Simulation summary

Calculations on an O atom (bonded to 2 Ga and 1 Zn; 2.82 Å from the defect) at interstitial H (charge -1; as a hydroxyl; nearest metals In at 2.4 Å, Zn at 2.5 Å, Ga at 2.6 Å, Zn at 2.9 Å and In at 3.0 Å) in a-InGaZnO4 with r²SCAN (remark: not checked against measurements; a learned potential made the glass; the structure isn't a minimum in HSE06; it may ionize in a larger cell; metals trap two of the electrons, and in HSE06 such forms are almost never as stable as charge +1; without the cell's charged background, about 0.2 eV higher per unit of positive charge; with the core hole its sign may differ) yield an initial-state O 1s binding-energy shift (relative to its element's mean in the defect-free film) of 0.19 eV and an initial-state O 1s binding-energy shift (relative to the same atom without the defect) of -0.28 eV.